First-principles data

Task: estimate the r2SCAN meta-GGA result for cubic TiGeF6 (P213, #198).
Answer: density 2.95 g/cm3, energy above the convex hull of competing phases -9 meV/atom and E_coh per atom 4.80 eV atom⁻¹

Task: estimate the r²SCAN+rVV10 result for triclinic CoTa2S6 (P-1, #2).
Answer: density 5.79 g/cm3, energy above the convex hull of competing phases 55 meV/atom, E_coh per atom 5.38 eV atom⁻¹ and density of states at the Fermi level 0.07 per eV per atom

Q: What does r²SCAN+rVV10 give for trigonal B2OS2 (P-3m1, #164) (treated as non-magnetic)?
A: The density is 2.61 g/cm3 and the E_coh per atom is 5.48 eV atom⁻¹.

Q: What does r2SCAN meta-GGA give for monoclinic Fe4Ni2Pt (P2/m, #10)?
A: The density is 10.47 g/cm3, the energy above the convex hull of competing phases is 33 meV/atom, the E_coh per atom is 4.95 eV atom⁻¹ and the density of states at the Fermi level is 0.61 per eV per atom.

Task: estimate the r2SCAN meta-GGA result for monoclinic Tc3Mn4Os (Pm, #6).
Answer: density 10.55 g/cm3, E_coh per atom 4.99 eV atom⁻¹ and density of states at the Fermi level 0.78 per eV per atom

Q: What does r²SCAN+rVV10 give for orthorhombic Ta3Ir3Bi2 (Amm2, #38)?
A: The density is 15.50 g/cm3, the energy above the convex hull of competing phases is 200 meV/atom, the E_coh per atom is 6.90 eV atom⁻¹ and the density of states at the Fermi level is 0.78 per eV per atom.

Q: What does r2SCAN meta-GGA give for alpha-dicobalt silicide?
A: The density is 7.74 g/cm3, the E_coh per atom is 5.02 eV atom⁻¹ and the density of states at the Fermi level is 0.472 per eV per atom.
As measured, it has a density of 7.43 g/cm³ (orthorhombic).

Task: estimate the r²SCAN+rVV10 result for monoclinic ZnTi2GeS6 (Pm, #6).
Answer: density 3.60 g/cm3, energy above the convex hull of competing phases 57 meV/atom, E_coh per atom 4.51 eV atom⁻¹ and density of states at the Fermi level 0.23 per eV per atom

Task: estimate the DFT (PBEsol) result for cubic MoPd15Be16 (Fm-3m, #225).
Answer: density 8.67 g/cm3, energy above the convex hull of competing phases 35 meV/atom and density of states at the Fermi level 0.27 per eV per atom

Q: What does r²SCAN+rVV10 give for YPtAuCd (F-43m)?
A: The density is 12.53 g/cm3, the E_coh per atom is 4.69 eV atom⁻¹ and the density of states at the Fermi level is 0.431 per eV per atom.

Task: estimate the r²SCAN+U result for cubic FeF3 (iron trifluoride) (P4332, #212).
Answer: density 3.13 g/cm3 and energy above the convex hull of competing phases 90 meV/atom
As measured, FeF3 (hexagonal) has a density of 3.52 g/cm³.

Q: What does r²SCAN+U give for monoclinic NiPd2O3 (Pm, #6)?
A: The density is 7.68 g/cm3, the energy above the convex hull of competing phases is 91 meV/atom and the density of states at the Fermi level is 0.26 per eV per atom.

Task: estimate the r2SCAN meta-GGA result for orthorhombic VCo3Be2 (Pmma, #51).
Answer: density 7.03 g/cm3, energy above the convex hull of competing phases 53 meV/atom, E_coh per atom 4.61 eV atom⁻¹ and density of states at the Fermi level 0.12 per eV per atom

Q: What does r2SCAN meta-GGA give for rhombohedral HfGe2N4 (R-3m, #166)?
A: The density is 7.43 g/cm3, the energy above the convex hull of competing phases is 72 meV/atom and the E_coh per atom is 5.42 eV atom⁻¹.

Task: estimate the r2SCAN meta-GGA result for Ti3MoAl2 (P-3m1).
Answer: density 5.10 g/cm3, energy above the convex hull of competing phases -30 meV/atom, E_coh per atom 4.90 eV atom⁻¹ and density of states at the Fermi level 0.34 per eV per atom

Q: What does r²SCAN+rVV10 give for NiCo3S4 (P-3m1)?
A: The density is 5.71 g/cm3, the E_coh per atom is 4.43 eV atom⁻¹ and the density of states at the Fermi level is 0.385 per eV per atom.

Task: estimate the r2SCAN meta-GGA result for Mn4N3 (P4/mmm).
Answer: density 6.10 g/cm3, energy above the convex hull of competing phases 1 meV/atom, E_coh per atom 4.48 eV atom⁻¹ and density of states at the Fermi level 0.29 per eV per atom

Q: What does r2SCAN meta-GGA give for triclinic Sc2CrMoN5 (P-1, #2)?
A: The density is 5.03 g/cm3, the energy above the convex hull of competing phases is 155 meV/atom and the E_coh per atom is 5.74 eV atom⁻¹.

Q: What does r²SCAN+rVV10 give for orthorhombic PtSiSb2 (Cmc21, #36)?
A: The density is 8.82 g/cm3, the energy above the convex hull of competing phases is 26 meV/atom, the E_coh per atom is 4.50 eV atom⁻¹ and the density of states at the Fermi level is 0.03 per eV per atom.

Q: What does r2SCAN meta-GGA give for triclinic NaReSiO6 (P-1, #2)?
A: The density is 4.09 g/cm3, the energy above the convex hull of competing phases is 32 meV/atom and the E_coh per atom is 5.67 eV atom⁻¹.

Q: What does r²SCAN+U give for monoclinic Li5CoFe2O8 (C2, #5)?
A: The density is 4.07 g/cm3.

Q: What does r2SCAN meta-GGA give for CuIrO3 (P2/m)?
A: The density is 9.32 g/cm3, the energy above the convex hull of competing phases is 43 meV/atom, the E_coh per atom is 4.74 eV atom⁻¹ and the density of states at the Fermi level is 0.30 per eV per atom.

Q: What does r²SCAN+rVV10 give for rhombohedral Ag13Au3Te6S2 (R32, #155) (treated as non-magnetic)?
A: The density is 8.81 g/cm3 and the E_coh per atom is 3.15 eV atom⁻¹.

Q: What does r2SCAN meta-GGA give for tetragonal CoRu3Ga4 (P4/mmm, #123)?
A: The density is 10.17 g/cm3, the energy above the convex hull of competing phases is 43 meV/atom, the E_coh per atom is 4.66 eV atom⁻¹ and the density of states at the Fermi level is 0.75 per eV per atom.

Task: estimate the r2SCAN meta-GGA result for CrB-type niobium monoboride (Cmcm, #63).
Answer: density 7.54 g/cm3, E_coh per atom 7.16 eV atom⁻¹ and density of states at the Fermi level 0.233 per eV per atom
As measured, NbB (Cmcm) has a density of 7.6 g/cm³ (orthorhombic, theoretical density).

Q: What does r²SCAN+rVV10 give for monoclinic Sn2MoO7 (P21, #4)?
A: The density is 6.15 g/cm3, the energy above the convex hull of competing phases is 22 meV/atom and the E_coh per atom is 5.28 eV atom⁻¹.

Task: estimate the r2SCAN meta-GGA result for Mn4IrPd3 (I4mm).
Answer: density 10.42 g/cm3, energy above the convex hull of competing phases 170 meV/atom, E_coh per atom 4.40 eV atom⁻¹ and density of states at the Fermi level 0.50 per eV per atom

Task: estimate the r²SCAN+rVV10 result for trigonal WCu3As4 (P-3m1, #164) (treated as non-magnetic).
Answer: density 8.59 g/cm3, E_coh per atom 3.95 eV atom⁻¹ and density of states at the Fermi level 0.487 per eV per atom

Q: What does r²SCAN+rVV10 give for orthorhombic CuTaF8 (Cmcm, #63)?
A: The density is 4.92 g/cm3, the energy above the convex hull of competing phases is 35 meV/atom and the E_coh per atom is 4.69 eV atom⁻¹.

Q: What does r2SCAN meta-GGA give for triclinic Mg3MoN4 (P-1, #2)?
A: The density is 4.39 g/cm3 and the E_coh per atom is 4.43 eV atom⁻¹.

Task: estimate the r²SCAN+rVV10 result for Bi2PdHfO6 (P21/c).
Answer: density 9.49 g/cm3, energy above the convex hull of competing phases 14 meV/atom and E_coh per atom 5.28 eV atom⁻¹

Task: estimate the r²SCAN+rVV10 result for orthorhombic Te2S (Pmc21, #26).
Answer: density 5.31 g/cm3, energy above the convex hull of competing phases 17 meV/atom and E_coh per atom 2.68 eV atom⁻¹